DFT results

At the rev-vdW-DF2 level, solid Re(C5H4I)(CO)3 (C5H4I has SMILES Ic1cc[cH-]c1) (molecular crystal, space group P212121, 4 formula units per primitive cell) (remark: this method missed its lab check on differences between like compounds; probably too high, as the crystal has no thermal expansion or disorder; a very soft mode may overstate the entropy and pressure) shows a ΔS_subl (T = 298 K, P = 1 bar) of 213 J/(mol K). At the rev-vdW-DF2 level, the sublimation 1/2 Ga2(C7H17N2O)2(Me)4(s) → GaC9H23N2O(g) (C7H17N2O has SMILES CN(C)CC([O-])CN(C)C) (molecular crystal, space group P-1, 1 formula unit per primitive cell, hypothetical packing copied from the In analogue, an ordered model of a disordered crystal) (remark: this method missed its lab check on differences between like compounds; probably too high, as the crystal has no thermal expansion or disorder) shows a ΔS_subl (T = 298 K, P = 1 bar) of 231 J/(mol K). At the rev-vdW-DF2 level, solid C6H18AsCl2NSi2 (SMILES C[Si](C)(C)N([As](Cl)Cl)[Si](C)(C)C) (molecular crystal, space group P-1, 2 formula units per primitive cell) (remark: this method missed its lab check on differences between like compounds; probably too high, as the crystal has no thermal expansion or disorder) shows a ΔS_subl (T = 298 K, P = 1 bar) of 207 J/(mol K). According to rev-vdW-DF2, solid Mo(C5H4CMe3)2H2 (molecular crystal, space group P-1, 2 formula units per primitive cell) (remark: this method missed its lab check on differences between like compounds; probably too high, as the crystal has no thermal expansion or disorder) has a ΔS_subl (T = 298 K, P = 1 bar) of 232 J/(mol K). According to rev-vdW-DF2, the sublimation 1/2 Os2(C5Me5)2H4(s) → OsC10H17(g) (molecular crystal, space group P2/c, 2 formula units per primitive cell) (remark: this method missed its lab check on differences between like compounds; probably too high, as the crystal has no thermal expansion or disorder; a very soft mode may overstate the entropy and pressure) has a ΔS_subl (T = 298 K, P = 1 bar) of 227 J/(mol K).